Simulation summary

compound & case & theory & remark & result \\
\hline
dangling bond of N3≡Si• type near the Si3N4 interface with both polar faces of GaN & 5.1 Å into the amorphous Si3N4 from interface 2, the N face, (000-1), of GaN against Si3N4, total charge +1, reaction: Si-H + H on an anion → bare Si + H2 & DFT-r2SCAN & one path at one site in one model; the H2 is bound to the site; not checked against measurements & Ea (forward) 1.98 eV; reverse energy barrier 0.03 eV; ΔE = E_final − E_initial 1.95 eV \\
V_O near the interfaces of a HfO2/SiO2 bilayer on Si(110) & 0.3 Å into the amorphous SiO2 from interface 1, the upper (110) face of Si against SiO2, total charge 0, reaction: Si-Si + H2 → Si-H + H-Si & r2SCAN+rVV10 & one path at one site in one model; not checked against measurements & Ea (forward) 1.19 eV; reverse energy barrier 2.31 eV; ΔE = E_final − E_initial -1.12 eV \\
silicon dangling bond with two Si neighbors and one O neighbor, near the interface between Si(001) and HfO2 & 0.6 Å into the Si from interface 2, the lower (001) face of Si against HfO2, total charge 0, reaction: Si• + H2 → Si-H + H & DFT-r2SCAN & one path at one site in one model; the released atom ends up bonded, not free; the same calculation in HSE06 missed its lab check & Ea (forward) 0.68 eV; reverse energy barrier 0.71 eV; ΔE = E_final − E_initial -0.02 eV \\
normal Si-Si bond near the interface between Si(001) and Si4O5N2 & 0.1 Å into the amorphous Si4O5N2 from interface 2, total charge 0, reaction: Si-Si + HF → Si-F + H-Si & DFT-r2SCAN & one path at one site in one model; the reactants have a lower arrangement; not checked against measurements & Ea (forward) 1.41 eV; ΔE = E_final − E_initial 0.37 eV \\
an O vacancy near the interface of HfO2/SiO2 on Si0.75Ge0.25(001) strained to Si & 1.2 Å into the amorphous SiO2 from interface 1, the upper (001) face of Si0.75Ge0.25 against SiO2, total charge +1, reaction: among the atoms of Si-H-Si, a step that breaks Si-H and forms O-H & HISS & one path at one site in one model; a more direct path may be much lower; not checked against measurements & Ea (forward) 3.19 eV \\
a Ga dangling bond (backed by three N) near the interface of SiO2 on the polar faces of GaN & 0.7 Å into the GaN from interface 1, the Ga face, (0001), of GaN against SiO2, total charge 0, reaction: Ga• + H2 → Ga-H + H & DFT-HSE06 & one path at one site in one model; the released atom ends up bonded, not free; more than one step, with one saddle converged; the reactants have a lower arrangement; not checked against measurements & Ea (forward) 0.72 eV \\
host O atom near the interface of a-HfO2 on a-InGaZnO4 & 0.1 Å into the amorphous InGaZnO4 from interface 2, total charge +1, reaction: O-H → H on another O, sought towards the channel's middle & HISS & one path at one site in one model; not checked against measurements & Ea (forward) 0.90 eV; reverse energy barrier 1.02 eV; ΔE = E_final − E_initial -0.12 eV \\
C dangling bond back-bonded to three Si atoms near the interface of SiO2 on the polar faces of 4H-SiC (model 4) & 0.8 Å into the 4H-SiC from interface 2, the C face, (000-1), of 4H-SiC against SiO2, total charge 0, reaction: C• + H2 → C-H + H & DFT-r2SCAN & one path at one site in one model; the same calculation in HSE06 missed its lab check & Ea (forward) 0.12 eV \\
threefold-coordinated N with a dangling bond (bonded to three Ga) near SiO2/Al0.25Ga0.75N interfaces on polar Al0.25Ga0.75N faces & 0.9 Å into the Al0.25Ga0.75N from interface 2, the N face, (000-1), of Al0.25Ga0.75N against SiO2, total charge 0, reaction: N• + H2 → N-H + H & RPBE & one path at one site in one model; a route with other bond changes is lower; a higher saddle may be missing; not checked against measurements & Ea (forward) 1.34 eV; reverse energy barrier 1.50 eV \\
Si dangling bond with two N and one O back bonds near the Si(001)/Si2N2O interface & 3.5 Å into the amorphous Si2N2O from interface 1, total charge 0, reaction: Si-H + HF → Si-F + H2 & DFT-r2SCAN & one path at one site in one model; not checked against measurements & Ea (forward) 1.42 eV \\
a Si dangling bond (backed by three C) near the interface of Al2O3 on 4H-SiC(0001) & 0.9 Å into the 4H-SiC from interface 1, the Si face, (0001), of 4H-SiC against Al2O3, total charge 0, reaction: Si• + H2 → Si-H + H & r2SCAN+rVV10 & one path at one site in one model; a doubtful saddle; no saddle lies above both ends; the H2 is bound to the site; the same calculation in HSE06 missed its lab check & Ea (forward) 0.23 eV \\
host O atom near the interface of a-HfO2 on a-In3GaZn2O8 & 0.1 Å into the amorphous HfO2 from interface 2, total charge +1, reaction: O-H → H on another O, sought towards the channel's middle & DFT-r2SCAN & one path at one site in one model; may include a change elsewhere in the stack; not checked against measurements & Ea (forward) 0.35 eV; reverse energy barrier 0.91 eV; ΔE = E_final − E_initial -0.55 eV \\
silicon dangling bond with three oxygen back bonds near the interface between SiO2 and Si(001) (model 2) & 2.6 Å into the amorphous SiO2 from interface 1, total charge 0, reaction: Si-H + HF → Si-F + H2 & r2SCAN+rVV10 & one path at one site in one model; not checked against measurements & Ea (forward) 1.51 eV; reverse energy barrier 2.78 eV; ΔE = E_final − E_initial -1.28 eV \\
an O vacancy near the interface of SiO2 on Si0.75Ge0.25(001) strained to Si & 0.1 Å into the amorphous SiO2 from interface 1, total charge 0, reaction: Si-Si + H2 → Si-H + H-Si & HISS & one path at one site in one model; not checked against measurements & Ea (forward) 2.30 eV; reverse energy barrier 3.06 eV; ΔE = E_final − E_initial -0.76 eV \\
O vacancy near the amorphous Al2O3/β-Ga2O3(-201) interface & 5.0 Å into the amorphous Al2O3 from interface 1, total charge +1, reaction: H in the O vacancy → the vacancy + H on a nearby anion & HISS & one path at one site in one model; the reactants have a lower arrangement; not checked against measurements & Ea (forward) 2.91 eV; ΔE = E_final − E_initial 2.18 eV \\
a regular O atom near the interface of amorphous SiO2 on amorphous InGaZnO4 (model 2) & 3.2 Å into the amorphous InGaZnO4 from interface 1, total charge +1, reaction: O-H → H on another O, sought towards the channel's middle & DFT-r2SCAN & one path at one site in one model; not checked against measurements & Ea (forward) 0.35 eV; reverse energy barrier 1.05 eV; ΔE = E_final − E_initial -0.70 eV \\
Si₂Ge≡Si• defect at the SiO2/Si0.5Ge0.5(001) interface, Si0.5Ge0.5 pseudomorphic to Si & 0.8 Å into the Si0.5Ge0.5 from interface 2, total charge 0, reaction: Si• + H2O → Si-OH + H & HISS & one path at one site in one model; the bonds that change differ from those named; the released atom ends up bonded, not free; an end point may not be fully relaxed; not checked against measurements & Ea (forward) 1.22 eV; reverse energy barrier 1.68 eV; ΔE = E_final − E_initial -0.45 eV \\
an O vacancy near the interface of amorphous Al2O3 on amorphous InGaZnO4 & 1.2 Å into the amorphous Al2O3 from interface 1, total charge +2, reaction: H in the O vacancy + H on a nearby anion → the vacancy + H2 & DFT-r2SCAN & one path at one site in one model; may include a change elsewhere in the stack; not checked against measurements & Ea (forward) 1.10 eV; reverse energy barrier 0.05 eV; ΔE = E_final − E_initial 1.06 eV \\
Ga dangling bond (two As and one O neighbours) near the interface of Al2O3 on Ga-terminated GaAs(001) & 0.5 Å into the GaAs from interface 2, the lower cation-terminated (001) face of GaAs against Al2O3, total charge 0, reaction: Ga-H → bare Ga + H on a nearby anion & RPBE & one path at one site in one model; not checked against measurements & Ea (forward) 1.37 eV; reverse energy barrier 0.17 eV; ΔE = E_final − E_initial 1.20 eV \\
a-Al2O3/a-InGaZn4O7 interface with a nearby oxygen vacancy & 5.1 Å into the amorphous Al2O3 from interface 2, total charge +1, reaction: H in the O vacancy → the vacancy + H on a nearby anion & DFT-r2SCAN & one path at one site in one model; may include a change elsewhere in the stack; not checked against measurements & Ea (forward) 2.50 eV; reverse energy barrier 0.95 eV; ΔE = E_final − E_initial 1.55 eV \\
a-HfO2/a-InGa3Zn2O8 interface with a nearby oxygen vacancy & 5.5 Å into the amorphous HfO2 from interface 2, total charge +2, reaction: H in the O vacancy + H on a nearby anion → the vacancy + H2 & DFT-r2SCAN & one path at one site in one model; not checked against measurements & Ea (forward) 1.66 eV; reverse energy barrier 0.06 eV; ΔE = E_final − E_initial 1.60 eV \\
C dangling bond (backed by three C) near the interface of SiO2 on diamond(111) & 0.8 Å into the diamond from interface 2, total charge 0, reaction: C• + H2 → C-H + H & r2SCAN+rVV10 & one path at one site in one model; not checked against measurements & Ea (forward) 0.06 eV; reverse energy barrier 0.26 eV; ΔE = E_final − E_initial -0.20 eV \\
O vacancy near the interface of amorphous SiO2 on monolayer MoS2 & 2.5 Å into the amorphous SiO2 from interface 1, total charge +1, reaction: Si-H-Si → Si-Si + H on a nearby anion & HISS & one path at one site in one model; not checked against measurements & Ea (forward) 3.04 eV \\
a-HfO2/a-InGaZn4O7 interface with a nearby oxygen vacancy & 0.6 Å into the amorphous InGaZn4O7 from interface 1, total charge +2, reaction: H in the O vacancy + H on a nearby anion → the vacancy + H2 & DFT-r2SCAN & one path at one site in one model; may include a change elsewhere in the stack; not checked against measurements & Ea (forward) 0.77 eV \\
a Si dangling bond (backed by three N) near the interface of Si3N4 on the polar faces of Al0.25Ga0.75N & 1.0 Å into the amorphous Si3N4 from interface 2, the N face, (000-1), of Al0.25Ga0.75N against Si3N4, total charge 0, reaction: among the atoms of Si• + HCl, a step that breaks N-Si and Si-H and forms N-H and Si-Cl & RPBE & one path at one site in one model; a more direct path may be much lower; not checked against measurements & Ea (forward) 1.18 eV \\
a-HfO2/a-Al2O3 interface with a nearby oxygen vacancy & 0.1 Å into the amorphous Al2O3 from interface 1, total charge +2, reaction: H in the O vacancy + H on a nearby anion → the vacancy + H2 & DFT-r2SCAN & one path at one site in one model; not checked against measurements & Ea (forward) 0.31 eV; reverse energy barrier 1.30 eV; ΔE = E_final − E_initial -1.00 eV \\
an O vacancy near the interface of amorphous HfO2 on monolayer WS2 & 2.1 Å into the amorphous HfO2 from interface 1, total charge +1, reaction: H in the O vacancy → the vacancy + H on a nearby anion & HSE06+D3(BJ) & one path at one site in one model; not checked against measurements & Ea (forward) 2.56 eV \\
host O atom near the interface of a-HfO2 on a-In2O3 & 4.2 Å into the amorphous In2O3 from interface 2, total charge +1, reaction: O-H → H on another O, sought towards the channel's middle & DFT-HSE06 & one path at one site in one model; an end point may not be fully relaxed; may include a change elsewhere in the stack; the reactants have a lower arrangement; not checked against measurements & Ea (forward) 0.43 eV; ΔE = E_final − E_initial -0.07 eV \\
a regular Hf-O bond near the interface of amorphous HfO2 on monolayer WSe2 & 2.4 Å into the amorphous HfO2 from interface 1, total charge 0, reaction: Hf-O + H2O → Hf-OH + H-O & HSE06+D3(BJ) & one path at one site in one model; not checked against measurements & Ea (forward) 1.03 eV \\
an O vacancy near the interface of Al2O3 on GaN(0001) & 2.7 Å into the amorphous Al2O3 from interface 1, the Ga face, (0001), of GaN against Al2O3, total charge +1, reaction: H in the O vacancy → the vacancy + H on a nearby anion & DFT-r2SCAN & one path at one site in one model; not checked against measurements & Ea (forward) 2.15 eV; reverse energy barrier 0.48 eV; ΔE = E_final − E_initial 1.67 eV \\
near-interface regular Si–O bond, a-HfO2 on a-SiO2 & 1.3 Å into the amorphous SiO2 from interface 1, total charge 0, reaction: Si-O + HF → Si-F + H-O & DFT-r2SCAN & one path at one site in one model; an end point may not be fully relaxed; more than one step, with one saddle converged; the path dips below its start; not checked against measurements & Ea (forward) 1.30 eV \\
Ga dangling-bond centre with two As and one O neighbours near the interface of Al2O3 and cation-terminated In0.5Ga0.5As(001) & 0.5 Å into the In0.5Ga0.5As from interface 2, the lower cation-terminated (001) face of In0.5Ga0.5As against Al2O3, total charge 0, reaction: Ga-H + H′2 → Ga-H′ + HH′ & DFT-HSE06 & one path at one site in one model; the reactants have a lower arrangement; not checked against measurements & Ea (forward) 0.24 eV; ΔE = E_final − E_initial -0.53 eV \\